{"compound": "amorphous HfO2 with 6.7 OH per nm²", "system": "reaction [C4H9S]* + ZrCp(NMe2)3 → NMe2* + [C4H9S]Zr(C5H5)(NMe2)2 (ZrCp(NMe2)3 = (cyclopentadienyl)tris(dimethylamido)zirconium) at a full inhibitor layer of butanethiol (bound by BuSH + OH* → C4H9S* + H2O; 3.3 per nm²), less one molecule per cell,, 1.19 nm² cell", "method": "ωB97M-V//r2SCAN+rVV10", "remark": "not checked against measurements; in the adsorbed product the ligand only bridges to the surface; one patch of a glass that a learned potential made", "E(adsorbed products) − E(separated reactants) [eV]": -0.76}